Simulation summary

Compound  Symmetry  Functional  Result  expt.
NaCuZnS2  No. 156  HSE06  calculated least direct gap 1.43 eV  -
LaTeF  No. 62  HSE06  calculated least direct gap 2.55 eV  -
Na2BaMg(PO4)2  P-3  HSE06  calculated least direct gap 7.37 eV  -
K3OF  No. 161  HSE06  calculated least direct gap 2.52 eV  -
CsBF4  P4/nbm  r²SCAN0  calculated least direct gap 10.94 eV; density 3.45 g/cm³; energy above competing phases 26 meV/atom  CsBF4 (barite type, Pnma): density 3.305 g/cm³
LiUSe2  R-3m  HSE06  calculated least direct gap 0.29 eV; density 6.79 g/cm³  -
Ba3In2O6  No. 139  HSE06  calculated least direct gap 2.89 eV; density 6.44 g/cm³; energy above competing phases -7 meV/atom  -
La2O3 (lanthanum sesquioxide)  No. 167  r2SCAN  calculated least direct gap 4.49 eV  La2O3 (C-form, Ia-3): optical gap 5.6 eV (film, onset of strong absorption, UV absorption edge)
Cs2PtF6 (caesium hexafluoroplatinate(IV))  No. 225  HSE06  calculated least direct gap 5.16 eV; density 4.89 g/cm³  -
K2HgTe2  No. 72  r²SCAN+rVV10  calculated least direct gap 1.51 eV  -
Bi2AlSe2BrCl4  No. 2  HSE06  calculated least direct gap 2.33 eV  -
CuF2 (copper difluoride)  No. 60  r²SCAN+D4  calculated least direct gap 1.51 eV  -